First-principles data

PET-OMAD-S (machine-learned potential) gives AgBC4P4 (space group P-43m) a shear modulus (Hill average) of 1.65 GPa, a Young's modulus (Hill average) of 4.85 GPa, an elastic constant C11 of 31.58 GPa, an elastic constant C12 of 29.14 GPa, an elastic constant C44 of 2.01 GPa and a highest zone-centre vibration of the computed cell of 1470 cm⁻¹.
PET-OMat-S (machine-learned potential) gives tetragonal In1 Si3 W2 (space group No. 99) a shear modulus (Hill average) of 109.0 GPa, a Young's modulus (Hill average) of 265.2 GPa, an elastic constant C11 of 286.1 GPa, an elastic constant C12 of 142.3 GPa, an elastic constant C13 of 82.91 GPa and an elastic constant C33 of 236.9 GPa.
MACE-MPA-0 (machine-learned potential) gives tetragonal Al1 Pt1 Zn2 (space group No. 123) a shear modulus (Hill average) of 35.23 GPa, a Young's modulus (Hill average) of 97.28 GPa, a highest zone-centre vibration of the computed cell of 253.2 cm⁻¹, a Poisson's ratio (Hill average) of 0.381, a longitudinal speed of sound in a polycrystal of 4.253 km/s and a transverse speed of sound in a polycrystal of 1.867 km/s.
PET-OMat-S (machine-learned potential) gives Hf2Co (space group I4/mcm) a shear modulus (Hill average) of 28.18 GPa, a Young's modulus (Hill average) of 78.93 GPa, an elastic constant C11 of 187.7 GPa, an elastic constant C12 of 150.7 GPa, an elastic constant C13 of 87.55 GPa and an elastic constant C33 of 180.5 GPa.